At the r2SCAN+rVV10 level, SrLa4Te5 (No. 12) shows an absorption cross section per unit volume of a small sphere in water from 400 to 700 nm of 15 μm²/μm³ and an absorption cross section per unit volume of a small sphere in water from 700 to 1350 nm of 24 μm²/μm³.
According to r2SCAN, Sr2MgRh4Bi3 (No. 115) has an absorption cross section per unit volume of a small sphere in water from 400 to 700 nm of 26 μm²/μm³ and an absorption cross section per unit volume of a small sphere in water from 700 to 1350 nm of 6.7 μm²/μm³.
According to r2SCAN+rVV10, YbLu2Po4 (No. 10) has an absorption cross section per unit volume of a small sphere in water from 400 to 700 nm of 7.1 μm²/μm³ and an absorption cross section per unit volume of a small sphere in water from 700 to 1350 nm of 1.6 μm²/μm³.
According to r2SCAN, LiTh2Ir4Si3 (No. 115) has an absorption cross section per unit volume of a small sphere in water from 400 to 700 nm of 11 μm²/μm³ and an absorption cross section per unit volume of a small sphere in water from 700 to 1350 nm of 4.9 μm²/μm³.
According to r2SCAN, BaPd5P3 (No. 63) has an absorption cross section per unit volume of a small sphere in water from 400 to 700 nm of 22 μm²/μm³ and an absorption cross section per unit volume of a small sphere in water from 700 to 1350 nm of 6.2 μm²/μm³.
According to r2SCAN, La2Pt2Zn3 (No. 12) has an absorption cross section per unit volume of a small sphere in water from 400 to 700 nm of 19 μm²/μm³ and an absorption cross section per unit volume of a small sphere in water from 700 to 1350 nm of 5.3 μm²/μm³.
According to r2SCAN, YCo2Ga (No. 166) has an absorption cross section per unit volume of a small sphere in water from 400 to 700 nm of 23 μm²/μm³ and an absorption cross section per unit volume of a small sphere in water from 700 to 1350 nm of 6.7 μm²/μm³.
At the r2SCAN+rVV10 level, Pt2Te4Cl (No. 166) shows an absorption cross section per unit volume of a small sphere in water from 400 to 700 nm of 12 μm²/μm³ and an absorption cross section per unit volume of a small sphere in water from 700 to 1350 nm of 4.2 μm²/μm³.
According to r2SCAN+rVV10, MgSn2Bi (No. 11) has an absorption cross section per unit volume of a small sphere in water from 400 to 700 nm of 10 μm²/μm³ and an absorption cross section per unit volume of a small sphere in water from 700 to 1350 nm of 2.4 μm²/μm³.
According to r2SCAN, Y2RhZn16 (No. 160) has an absorption cross section per unit volume of a small sphere in water from 400 to 700 nm of 14 μm²/μm³ and an absorption cross section per unit volume of a small sphere in water from 700 to 1350 nm of 4.3 μm²/μm³.
At the r2SCAN level, Pd6GaSb (No. 123) shows an absorption cross section per unit volume of a small sphere in water from 400 to 700 nm of 12 μm²/μm³ and an absorption cross section per unit volume of a small sphere in water from 700 to 1350 nm of 2.7 μm²/μm³.
At the r2SCAN level, SrPt2Zn2 (No. 129) shows an absorption cross section per unit volume of a small sphere in water from 400 to 700 nm of 20 μm²/μm³ and an absorption cross section per unit volume of a small sphere in water from 700 to 1350 nm of 4.6 μm²/μm³.